Simulation summary

[r2SCAN meta-GGA] RbNbF₆ [R-3]: electron mass m* in the basal (ab) plane = 25 mₑ, conduction-band effective mass along c = 27 mₑ
[r²SCAN+rVV10] RbNdTe₂ [R-3m]: electron mass m* in the basal (ab) plane = 0.42 mₑ, conduction-band effective mass along c = 0.72 mₑ